| compound | symmetry | theory | stiffness coefficient c44 [GPa] | stiffness coefficient c55 [GPa] | stiffness coefficient c66 [GPa] |
|---|---|---|---|---|---|
| orthorhombic ordered Ba2.5Sr0.5As2 | Immm | r2SCAN+rVV10 | 4.8 | 7.7 | 15.0 |